CH3OH* → CH2OH* + H* on Ir(111) precovered with 7.8 Cl/nm², 1.03 nm² surface supercell
functional: harmonic transition-state theory on rev-vdW-DF2
remark: this method missed its lab check on clean surfaces' barriers; the layer rearranges into a higher form than its reference, and a lower one may exist; the barrier may be too high, as the path starts above the reactants' lowest state; the search may have missed a lower arrangement of the layer
log10 of the forward rate coefficient in s⁻¹ at 200 °C: 3.0
log10 of the forward rate coefficient in s⁻¹ at 300 °C: 4.8
log10 of the forward rate coefficient in s⁻¹ at 400 °C: 6.1
common logarithm of the rate constant of the back reaction in s⁻¹ per site, at 300 °C and unit coverages: 9.2

reaction Rh(acac)(cod)* + O* → Rh(cod)* + CH3C(O)2CHC(CH3)O* on Rh(211), acac: acetylacetonate, cod: 1,5-cyclooctadiene
functional: harmonic transition-state theory on RPBE//rev-vdW-DF2
remark: the path may rise further; a lower path, on which other bonds change too, may exist; the barrier may be far too high, as the path may not begin at the reactant's lowest pose; only an estimate, as no saddle converged
base-10 logarithm of the per-site forward rate constant in s⁻¹ at 200 °C and unit coverages: -3.7
base-10 logarithm of the per-site forward rate constant in s⁻¹ at 300 °C and unit coverages: -1.0
base-10 logarithm of the per-site forward rate constant in s⁻¹ at 400 °C and unit coverages: 0.9
common logarithm of the rate constant of the back reaction in s⁻¹ per site, at 300 °C and unit coverages: 2.7

the reaction NH3* → NH2* + H* on Mo(321) precovered with 1.8 acac per nm², 1.67 nm² cell, acac: acetylacetonate
functional: harmonic transition-state theory on RPBE//rev-vdW-DF2
remark: the layer has a lower arrangement that the search missed
log10 of the forward rate coefficient in s⁻¹ at 200 °C: 4.3
log10 of the forward rate coefficient in s⁻¹ at 300 °C: 5.7
log10 of the forward rate coefficient in s⁻¹ at 400 °C: 6.6
common logarithm of the rate constant of the back reaction in s⁻¹ per site, at 300 °C and unit coverages: -0.9

the reaction RuO(EtCp)* → RuO* + (EtCp)* on Ru(10-15)
functional: harmonic transition-state theory on r2SCAN+rVV10//rev-vdW-DF2
remark: the same calculation in rev-vdW-DF2 missed its lab check on barriers; an adsorbate's ring lies on the surface, and has nearly left its metal; the barrier may be too low, as DFT didn't follow the whole path
log10 of the forward rate coefficient in s⁻¹ at 200 °C: 8.2
log10 of the forward rate coefficient in s⁻¹ at 300 °C: 9.0
log10 of the forward rate coefficient in s⁻¹ at 400 °C: 9.7